rev-vdW-DF2//r2SCAN+rVV10 run on bare Ru(0001) surface, H2 adsorbed on a full inhibitor layer of diethyl sulfide (bound by Et2S → C2H5S* + C2H5*; 2.5 per nm²), 1.57 nm² cell (remark: r2SCAN+rVV10 missed its lab check on layers' densities and losses; a bond of the adsorbed molecule is much longer than in the gas; the reference surface relaxed to a lower form) finished: adsorption energy of the intact molecule, negative when bound = -0.40 eV
rev-vdW-DF2//r2SCAN+rVV10 run on bare W(110) surface, tetrakis(dimethylamido)hafnium adsorbed on a full inhibitor layer of FC6H4NH2 (bound by FC6H4NH2 → C6H5NF* + ½ H2; 2.7 per nm²), 1.48 nm² cell (remark: not checked against measurements) finished: adsorption energy of the intact molecule, negative when bound = -0.85 eV
rev-vdW-DF2//r2SCAN+rVV10 run on bare TiN(100) slab, TiI4 adsorbed on a full inhibitor layer of butanethiol (bound by BuSH → C4H9S* + ½ H2; 5.6 per nm²), 1.78 nm² cell (remark: not checked against measurements; its electronic state is in doubt; the reference layer relaxed to a lower form) finished: adsorption energy of the intact molecule, negative when bound = -0.40 eV
optB88-vdW//r2SCAN+rVV10 run on a-SiO2 (4.1 OH/nm²), dicarbonyl(cyclopentadienyl)cobalt adsorbed on a full inhibitor layer of (dimethylamino)trimethylsilane (bound by SiMe3(NMe2) + H* → SiC3H9* + C2H7N; 2.8 per nm²), less one molecule per cell,, 1.45 nm² cell (remark: not checked against measurements; one patch of a glass that a learned potential made; the slab has a lower form) finished: adsorption energy of the intact molecule, negative when bound = -0.84 eV
HSE06-D3(BJ)//r2SCAN+rVV10 run on a-HfO2 (6.7 OH/nm²), HfCl4 adsorbed on a full inhibitor layer of 1,2-ethanedithiol (bound by ethanedithiol + OH* → C2H5S2* + H2O; 3.3 per nm²), less one molecule per cell,, 1.19 nm² cell (remark: not checked against measurements; one patch of a glass that a learned potential made) finished: adsorption energy of the intact molecule, negative when bound = -1.54 eV
rev-vdW-DF2//r2SCAN+rVV10 run on bare Cu(111) surface, H2 adsorbed on a full inhibitor layer of butyl(dimethylamino)dimethylsilane (bound by SiMe2(nBu)(NMe2) → SiC8H20N* + ½ H2; 1.3 per nm²), 1.48 nm² cell (remark: r2SCAN+rVV10 missed its lab check on layers' densities and losses) finished: adsorption energy of the intact molecule, negative when bound = -0.09 eV